DFT results

DFT-r2SCAN predicts that orthorhombic FeRh<sub>6</sub>Ti<sub>5</sub> (Immm) has a magnetic moment on the iron atom of 2.92 μ_B.
DFT-r2SCAN gives tetragonal Al<sub>2</sub>Co<sub>2</sub>FeIr<sub>2</sub>Ti (P-4m2) a magnetic moment on the titanium atom of -0.18 μ_B, a magnetic moment on the iron atom of 3.21 μ_B, a magnetic moment on the cobalt atom of 1.52 μ_B and a magnetic moment on the iridium atom of 0.24 μ_B.